Computed values

Crystal & Space group & Method & ΔH$_f$ [eV per atom] \\
\hline
MgHf$_3$Mo & P4/nmm, No. 129 & r²SCAN & 0.01 \\
Ag$_2$Ir$_2$O$_5$ & Cmc2$_1$, No. 36 & r²SCAN & -0.62 \\
VOSe & C2/m & HSE06+D3 & -1.62 \\
AgZrO$_3$ & P2$_1$/c, No. 14 & r²SCAN & -2.27 \\
Y$_2$Mg$_2$O$_5$ & P2$_1$/m, No. 11 & r²SCAN & -3.40 \\
MoSe3 & P21 & r2SCAN+rVV10 & -0.54 \\
Mg3O2(TeO3) & P-1 & r2SCAN+rVV10 & -2.33 \\
BaFe$_2$S$_4$ & I422, No. 97 & r²SCAN & -1.17 \\